DFT results

B3LYP gives tetragonal Ba2 O5 Pb1 Sr1 (P-42m) (remark: doubtful: it includes the strain energy of another functional's geometry) a Ba3PbO5–Sr3PbO5 mixing energy (P-43m endmembers as reference) of 5.146 meV/atom.
r2SCAN meta-GGA predicts that tetragonal Ba1 O5 Pb1 Sr2 (P-42m) (remark: doubtful: the cell and its end members may not have kept one structure) has a Ba3PbO5–Sr3PbO5 mixing energy (P-43m endmembers as reference) of 4.540 meV/atom.